Calculated properties

The (311) surface of CaThMn4Ge4 (Cmmm) was studied in DFT (r2SCAN), where its electron work function equals 3.86 eV. Within r2SCAN+rVV10, Cu15Te8 (P3m1) (remark: with most of the surface rearranged) is found to have an elongation of the equilibrium morphology of 1, a particle flatness (Wulff model) of 1.63, a Wulff area ratio A_{hkl}/A_total for the dominant form of 46 %, a ⟨γ⟩_Wulff of 0.369 J/m2, a ΔE_f (5 nm particle) of 0.010 eV atom⁻¹ and a sphericity Ψ of the equilibrium particle shape of 0.85. A fluorine interstitial (F(i)) in 3C-SiC was studied in the study of a defect in DD-RSH-CAM (with r2SCAN's lattice and size correction), where its donor ionisation energy E_C − E_D calculated with DD-RSH-CAM equals 1.16 eV, its defect acceptor ionization energy E_A − E_V from DD-RSH-CAM equals 1.30 eV and its DD-RSH-CAM depth of the defect's deepest level from the nearer band edge equals 1.16 eV. Within DFT (r2SCAN), Ga2PdZr (Cmcm, No. 63) is found to have a ΔE_f of -0.72 eV atom⁻¹.